We ran GW (G0W0@PBEsol) on cubic AuCl6Na2Y [Fm-3m] (at 6 gigapascals) and found that its theoretical band gap is 3.2 eV. We ran vdW-DF on B2NP [P-6m2] (at 3 GPa) and found that its theoretical band gap is 0.6 eV. When cubic AlMnNi2 [Fm-3m] is calculated with DFT-PBEsol, the volume is 12 Å³/atom. When rhombohedral Cr4S3Se3 [R3] (+1.6% uniaxial deformation along [0001], cell otherwise fixed) is calculated with DFT (r2SCAN), the hole mass (harmonic mean over directions) is 0.320 m_e, the largest spin moment on one atom is 2.992 μB, the energy relative to the unstrained cell is 1.505 meV/atom and the uniaxial stress, positive in tension is 1.656 GPa. When orthorhombic N2VZr [Pmmm] (under +2.25% shear between [001] and [010]) is calculated with DFT-PBE, the magnetic moment is 0.0 μB/atom. We ran DFT-PBEsol on a nanosheet of Pt3S2Se3Te (strained +1% along both in-plane axes) and found that its mean distance to the nearest neighbour is 2.464 Å, its height between the outermost atoms is 2.749 Å, its shortest distance from S to its first shell of neighbours is 2.406 Å and its longest distance from S to its first shell of neighbours is 2.406 Å. When Y3NTe3 [P-62m] is calculated with DFT (r2SCAN), the theoretical smallest direct gap is 0.736 eV. We ran PBE+D3(BJ) on a nanosheet of BiInSb2Te6 (remark: doubtful) and found that its ionization potential is 4.9 eV. When monoclinic Mg6O7Zn [C2/m] ((100) in-plane biaxial strain of -1%) is calculated with DFT-PBEsol, the energy relative to the unstrained cell is 2.464 meV/atom and the mean in-plane stress, positive in tension is -3.949 GPa. When ZnHgI4 [P-4m2] (-2.4% biaxial strain in the (001) plane) is calculated with HSE06@PBE, the theoretical band gap is 2.5 eV. We ran PBE+D3(BJ) on monoclinic As2Cl2ScV [Pm] and found that its formation energy is -0.9 eV/atom. When monoclinic Ga2O5Ti [C2/c] (+0.8% uniaxial deformation along [010]) is calculated with optB88-vdW, the energy relative to the unstrained cell is 0.440 meV/atom and the uniaxial stress, positive in tension is 1.683 GPa.